DFT results

## Al2Sr3O6 (I4/mmm)
SevenNet-0 (machine-learned potential) results
Voigt–Reuss–Hill shear modulus: 65.42 GPa
E_VRH: 165.5 GPa
elastic modulus C11: 181.6 GPa
elastic modulus C12: 122.0 GPa
elastic modulus C13: 58.00 GPa
elastic modulus C33: 218.9 GPa

## CoGeO3 (R32), spin-paired calculation
DFT (PBEsol) results
DOS within ~0.4 eV of E_F: 0.667 states/eV per atom
energy difference ΔE relative to the calculation started from ferromagnetic (FM) order: 348.5 meV per Co atom

## ZnPtC4N4 (P4_2/mcm), at 3 GPa
r2SCAN0 results
theoretical minimum direct band gap: 6.098 eV

## Mo3Ti2Ta (I4/mmm)
r2SCAN+SOC results
theoretical E_g: 0.00 eV

## FePd2Pt5 (I4/mmm), at 1.5 GPa
DFT (LDA) results
net magnetic moment μ: 0.58 μB per atom

## ReRb2CsO4 (I-42m)
TASK results
remark: doubtful
directionally averaged hole effective mass (harmonic mean): 5.302 m_e

## delafossite LaCuO2 (R-3m), -1.6% biaxial strain in the (10-10) plane
PET-OMat-S (machine-learned potential) results
E(ε) − E(0): 5.784 meV/atom
average in-plane stress (tensile positive): -3.178 GPa

## InHgAs (C2/m), +1.2% uniaxial strain parallel to [001]
DFT (PBEsol) results
remark: doubtful
E(ε) − E(0): 0.723 meV/atom